BC2Co7Dy2 (P6/mmm, hexagonal)
functional: PBE
E_f: -0.25 eV per atom

NaSb2Se4Tl (C2/m, monoclinic), +1% strain applied along the [001] axis
functional: SevenNet-0 (machine-learned potential)
lowest q = 0 optical phonon frequency ν_opt (minus sign if imaginary): 30.09 cm^-1